DFT results

crystal & space group & system & functional & result \\
\hline
Fe2AlS4 & R3m & (01-12) surface & r2SCAN meta-GGA & surface energy 0.45 J/m² \\
triclinic Fe4 H2 K2 Mn7 O22 & P1, no. 1 & - & r²SCAN+U & shear modulus 75.9 GPa; Young's modulus 195 GPa \\
monoclinic Cu1 O5 Ru1 & P2$_1$/c, no. 14 & - & r²SCAN+rVV10 & net magnetic moment 0.00 μB per atom \\
monoclinic Na$_3$AlF$_6$ & - & - & r²SCAN0 & net magnetic moment 0.00 μB per atom \\